[PBEsol] RuCo in Pm-3m: density of states N(E) averaged over approximately EF ± 0.2 eV = 1.703 states/eV per atom, ⟨vF⟩ = 3.143 10⁵ m/s, near-EF spin polarization = -52.90 %, maximum local spin moment = 1.287 Bohr magnetons, energy difference ΔE with respect to the P3m1 phase = 225.3 meV per atom
[PBEsol] Cu6AlGa in Pmm2: density of states N(E) averaged over approximately EF ± 0.2 eV = 0.312 states/eV per atom